Crystal, Case, Method, Remark, Segregation energy from its most stable site in bulk NiSi (negative if bound) [eV]
asymmetric (2 3̄ 5)/(1̄ 0 1̄) boundary between MnP-type NiSi grains misoriented by 104° with oxygen in interstitial boundary sites, "site no. 141 of 156 in order of increasing energy from a machine-learning potential, 0.79 solutes per nm²", PBEsol, not checked against measurements; may depend on the cell's size, -0.02